DFT results

According to DFT-r2SCAN, V4S3O3 (space group C2) has a net moment of 0.80 μB per atom.
According to DFT-PBEsol, Co4 Ni1 Pd3 Si4 (space group I-42m) (constrained to the Pt4NiPd3Si4 lattice) has a net moment of 0.22 μB per atom.